RPBE at r2SCAN's lattice predicts that a substitutional F impurity at the O site paired with a Hf vacancy defect in HfSiO4 (hafnium silicate) (I4_1/amd) (charge -1, C1 symmetry, local vibrational mode: the 3rd highest of 3 found about its light atoms, in a phonon gap) (remark: its lab check passed, but had no case like this; may lie within the host's longitudinal optical band) has a harmonic frequency of 701 cm^-1. r2SCAN+rVV10 gives the etch step (*O)3Si(OCH3) + HCl(g) → (*O)2SiCl(OCH3) + *OH (HCl breaking the Si-O back bond) on α-cristobalite SiO2(101) with 4.9 OCH3 per nm² (1.63 nm² cell) a new Si-Cl bond length in the product of 2.09 Å and a new O-H bond length in the product of 0.96 Å. optB88-vdW//rev-vdW-DF2 gives the dissociation step Mo(NH2)(CO)4(ad) → Mo(CO)4(ad) + NH2(ad) on β-Mo2N(001) with mixed Mo/N termination (remark: this method puts whole depositions too far uphill; a ligand is bound by another atom than usual; a bond is so stretched that an adsorbate may be little more than its pieces) a reaction energy with each species adsorbed separately of 0.48 eV. ωB97X-D3(BJ) predicts that the gas-phase ligand exchange TiF4 + In(CH3)3 → Ti(CH3)F3 + In(CH3)2F has a change in entropy from reactants to products at 298 K and 1 bar of 9.9 J/(mol K) and a ZPE correction to ΔH_rxn of -0.7 kJ mol⁻¹. rev-vdW-DF2 gives the reaction Ir(EtCp)(cod)* → Ir(cyclo[CCH2CH2CHCHCH2CH2CH])(EtCp)* + H* on Ir(211) precovered with 5.5 H per nm² (1.82 nm² cell, cod: 1,5-cyclooctadiene) (remark: this method missed its lab check on clean surfaces' barriers; an adsorbate's ring lies on the surface, and has nearly left its metal; the barrier may be far too high, as the path may not begin at the reactant's lowest pose) an E_a from the adsorbed reactant of 0.67 eV. r2SCAN ΔSCF on r2SCAN+rVV10 geometries gives a Sn atom (in C8H26N4Sn; bonded to 4 N, and to Ge of the surface) of reacted Sn(NMe2)4 (turned into C8H26N4Sn (with H2 from the slab, on Ge)) on Si0.5Ge0.5(100) with all dimers as OH–Si–Ge–H, alternating in orientation along the row (at a coverage of 0.82/nm²) (remark: its lab check passed, but had no case like this; one random arrangement of the alloy; its calibration, in a metal, may not carry over; other products may be lower) a Sn 3d5/2 BE (vs. E_vac of the adsorbate-free surface, one-point calibration to experiment) of 490.70 eV. HSE06 predicts that B on Al's site next to a vacancy of N in wurtzite AlN (P63mc) (charge +2, spin 1/2, about Cs symmetry, nucleus: N with 4 Al at 1.83 to 1.93 Å, 3.12 Å from the atom with the most spin, mean of 2 alike) has an a_iso(¹⁴N) of 4.97 MHz, a ¹⁴N dipolar HFCC A_dip (A∥ = A_iso + 2A_dip) of 1.36 MHz, a ¹⁴N quadrupole coupling constant e²qQ/h of 0.39 MHz, an asymmetry of the EFG tensor of 0.60, an atomic spin population (Voronoi partitioning) of 0.026 electrons and a PAW-sphere s spin population of the atom of 0.002 electrons. RPBE on rescaled r2SCAN geometries gives a freestanding 2.94 nm thick membrane with (110) surface orientation, made of MoSi2 (molybdenum disilicide) (I4/mmm) (thickness: 13 atomic layers, adsorbate: H (ordered, top side only), coverage: 5.6 atoms/nm²) (remark: this method missed its lab check on elements' work functions) an average work function of the top and bottom surfaces of 4.71 eV. HSE06 predicts that a substitutional Li impurity at the Zn site paired with an O vacancy defect in B4 zinc oxide (charge 0, spin 1/2, about Cs symmetry, nucleus: O with 4 Zn at 1.93 to 1.99 Å, 4.56 Å from the atom with the most spin) (remark: this charge is never the stable one) has an isotropic ¹⁷O hyperfine constant A_iso of -14.3 MHz, an anisotropic ¹⁷O hyperfine coupling constant b (A∥ = a + 2b) of -2.75 MHz, a ¹⁷O nuclear quadrupole coupling e²Qq/h of -0.97 MHz, an asymmetry of the EFG tensor of 0.31, an atomic spin population (Voronoi partitioning) of 0.018 electrons and a PAW-sphere s spin population of the atom of 0.002 electrons. LDA predicts that Sc,P-codoped polar orthorhombic Hf0.5Zr0.5O2 (Pca2₁) with 6.25% Sc and 6.25% P on the cation sites (fully relaxed, single Hf14Zr14Sc2P2O64 SQS) has a mean static dielectric constant at fixed strain of 23.4, a low-frequency dielectric constant along [100], the long axis, at constant strain of 20.8, a b-axis static k value at fixed strain of 23.8 and a static dielectric constant along the polar c axis at fixed strain of 25.7. DD-RSH-CAM gives a substitutional Ru impurity at the Sc site in bixbyite scandia (lattice site of multiplicity 8 and Wyckoff letter a, bonded to 6 O, bond lengths averaging 2.12 Å) a zero-phonon line energy E_ZPL for capture of an electron by the defect with charge +1 of 3.77 eV, a Franck–Condon relaxation energy on electron trapping by the +1 charge state of 1.12 eV, an average phonon energy for electron capture in charge state +1 of 80 meV, a lower bound on the Huang–Rhys factor S for electron capture in charge state +1 of 13.9, a classical ΔE_b for nonradiative electron capture at charge +1 of 1.57 eV and an E_em (radiative e⁻ capture, initial charge +1) of 2.65 eV. HSE06 on r2SCAN geometries predicts that an In atom (bonded to 5 O; 2.45 Å from the defect) at an O vacancy (charge +2; the missing O was bonded to 2 In and 1 Zn; nearest metals In at 2.4 Å, In at 2.4 Å, Zn at 2.7 Å, Zn at 3.0 Å and Zn at 3.4 Å) in a-InZnO (In:Zn = 1:3) (remark: such values missed their lab check, which had only other elements; a learned potential made the glass; the sign means little, as η is near 1) has a ¹¹⁵In C_Q of 234 MHz.